DFT-PBE predicts that a neutral lithium-on-niobium antisite defect in rhombohedral LiNbO3 in No. 161 (40-atom supercell, referenced to the pure elements) has an E_f of 11.87 eV.
DFT (LDA) predicts that the (0001) surface of Ti3Se4 in No. 176 (8.9 Å thin film) has a N(E) within ~0.2 eV of EF of 0.838 states/eV per atom.